Computed values

Within TASK, interstitial O near the interfaces of the HfO₂/SiO₂/Si(001) structure (0.1 Å into the amorphous SiO2 from interface 2, the first interface of SiO2 with HfO2, bonded to 1 Hf + 1 O + 1 Si at charge 0, bonded to 1 Hf + 1 Si at charge -2) (remark: one site in one model; shallow levels aren't counted; the defect moves or rebonds away from this site; its depth differs with its charge) is found to have a stable charge across the gap of Si of -2 e.